{"formula": "O vacancy in the vicinity of the a-In₂O₃/a-HfO₂ interface", "case": "depth in a-In₂O₃ = 0.6 Å, relative to interface 1", "xc": "TASK", "remark": "one site in one model; the glass itself may hold the carrier; a lower structure may be missing; the same calculation in HSE06 missed its lab check", "transition level above valence band of amorphous In2O3 (+2/0) [eV]": 1.64}